First-principles data

A15 Mo3Ir was studied in r2SCAN meta-GGA, where its electronic density of states near the Fermi level (within about 0.4 eV) equals 1.012 states/eV per atom.

ordered Hf0.5Ti0.5N (C2/m) was studied in DFT (PBE), where its electronic density of states near the Fermi level (within about 0.4 eV) equals 0.399 states/eV per atom.

Within vdW-DF-cx, A15 Nb3Ir is found to have an electronic density of states near the Fermi level (within about 0.4 eV) of 0.766 states/eV per atom.

ordered EuS0.5Te0.5 (P4/mmm) was studied in DFT (PBEsol), where its electronic density of states near the Fermi level (within about 0.4 eV) equals 0.929 states/eV per atom, its spin polarization ratio near the Fermi energy equals 81.10 % and its highest spin moment of any atom equals 6.582 μ_B.